Computed values

## Ni17Rh2O20 in P-1
r2SCAN+U results
enthalpy of formation: -1.16 eV per atom

## lithium iron nitride(011) slab in Ibam
r²SCAN results
remark: perhaps lowered by a distortion
surface formation energy: 1.51 J m-2